Calculated properties

[r2SCAN+rVV10] PbMg2CdTeSSe2 (P1) (remark: doubtful: it includes the strain energy of another functional's geometry): ΔE_mix vs. Cm PbCd3TeSSe2 and Cm PbMg3TeSSe2 = 0.945 meV per atom